Calculated properties

compound & symmetry & case & functional & remark & result \\
\hline
Ti$_{2}$NbCo & - & (110) slab, about 8 Å thick (on the ordered crystal's own axes) & BEEF-vdW & - & DOS near E$_{F}$ (about ±0.2 eV) 1.078 states/eV per atom \\
TaMo$_{2}$S$_{3}$Se$_{3}$ & Cm & 2D sheet, 2 layers & r2SCAN-L & - & DOS near E$_{F}$ (about ±0.2 eV) 0.360 states/eV per atom \\
SrRuGe$_{3}$ & I4mm & - & r²SCAN & - & DOS near E$_{F}$ (about ±0.2 eV) 0.537 states/eV per atom \\
Nb$_{4}$InTe$_{4}$Se$_{4}$(001) & F$\bar{4}$3m & 11.0 Å film & r2SCAN+D3(BJ)-ATM & - & DOS near E$_{F}$ (about ±0.2 eV) 0.419 states/eV per atom \\
CaCu2Si & R-3m & (10-10) surface, 4.7 Å film & r²SCAN & - & DOS near E$_{F}$ (about ±0.2 eV) 0.517 states/eV per atom \\
ScAuSn & P63mc & - & HSE & - & DOS near E$_{F}$ (about ±0.2 eV) 0.155 states/eV per atom \\
AgCu$_{2}$Al(100) & Pmmn & 4.3 Å film & r2SCAN+rVV10 & - & DOS near E$_{F}$ (about ±0.2 eV) 0.451 states/eV per atom \\
NbPtAu & Cmcm & (001) surface, 11.6 Å film & optB88-vdW & - & DOS near E$_{F}$ (about ±0.2 eV) 0.891 states/eV per atom \\
TaMoFe4 & P-3m1 & (10-10) surface, 12.1 Å film & r²SCAN & doubtful & DOS near E$_{F}$ (about ±0.2 eV) 0.976 states/eV per atom; spin polarisation of the electronic states near the Fermi level -3.63 %; highest spin moment of any atom 2.834 μ_B \\
Pt$_{3}$In(0001) & P6$_{3}$/mmc & 4.6 Å film & GGA-PBEsol & - & DOS near E$_{F}$ (about ±0.2 eV) 1.053 states/eV per atom \\
LaNiCuSi2 & P4/nmm & - & GGA-PBEsol & - & DOS near E$_{F}$ (about ±0.2 eV) 0.390 states/eV per atom; Voigt–Reuss–Hill shear modulus 74.98 GPa; Hill-averaged Young's modulus 188.4 GPa; C$_{11}$ 234.8 GPa; C$_{12}$ 53.79 GPa; C$_{13}$ 95.24 GPa \\
SrIn$_{5}$ & Cmmm & - & HSE & - & DOS near E$_{F}$ (about ±0.2 eV) 0.336 states/eV per atom \\
TiNiSi2 & - & (100) film, about 11 Å thick (on the ordered crystal's own axes), with Ta for the outermost Ti & HSE & - & DOS near E$_{F}$ (about ±0.2 eV) 0.374 states/eV per atom \\
K2RuCl4Br2 & I4/mmm & (101) surface, 11.4 Å film & LDA & - & DOS near E$_{F}$ (about ±0.2 eV) 0.679 states/eV per atom; spin polarisation of the electronic states near the Fermi level -99.37 %; highest spin moment of any atom 1.404 μ_B \\
Fe$_{2}$Ga$_{3}$(0001) & P$\bar{3}$m1 & 4.9 Å film & GGA-PBEsol & - & DOS near E$_{F}$ (about ±0.2 eV) 0.616 states/eV per atom; spin polarisation of the electronic states near the Fermi level -53.55 %; highest spin moment of any atom 1.871 μ_B \\
ZrW$_{4}$Mo$_{5}$(110) & P4/mmm & 4.5 Å film & GGA-PBEsol & - & DOS near E$_{F}$ (about ±0.2 eV) 1.054 states/eV per atom \\
CaNiIn$_{4}$(110) & Cmcm & 8.5 Å film & r2SCAN+rVV10 & - & DOS near E$_{F}$ (about ±0.2 eV) 0.586 states/eV per atom \\
CaCu$_{2}$Al(11$\bar{2}$0) & R$\bar{3}$m & 12.6 Å film & HSE & - & DOS near E$_{F}$ (about ±0.2 eV) 0.467 states/eV per atom \\
LaTa$_{2}$Fe$_{3}$(110) & P4/mmm & 6.4 Å film & AM05 & - & DOS near E$_{F}$ (about ±0.2 eV) 1.339 states/eV per atom; spin polarisation of the electronic states near the Fermi level -49.80 %; highest spin moment of any atom 1.660 μ_B \\
CaY$_{2}$O$_{2}$(100) & I4/mmm & 7.8 Å film & HSE & doubtful & DOS near E$_{F}$ (about ±0.2 eV) 0.495 states/eV per atom \\
ScPd$_{5}$Ag$_{2}$(100) & I4/mmm & 8.0 Å film & GGA-PBEsol & - & DOS near E$_{F}$ (about ±0.2 eV) 0.568 states/eV per atom \\
La$_{2}$AgF$_{8}$(010) & C2/m & 11.3 Å film & HSE & - & DOS near E$_{F}$ (about ±0.2 eV) 0.407 states/eV per atom \\
VSiSb & P4/nmm & (100) surface, 8.8 Å film & MVS & doubtful & DOS near E$_{F}$ (about ±0.2 eV) 0.523 states/eV per atom; spin polarisation of the electronic states near the Fermi level -21.20 %; highest spin moment of any atom 1.620 μ_B \\
WAl(001) & P4/nmm & 11.6 Å film & r²SCAN & - & DOS near E$_{F}$ (about ±0.2 eV) 0.116 states/eV per atom \\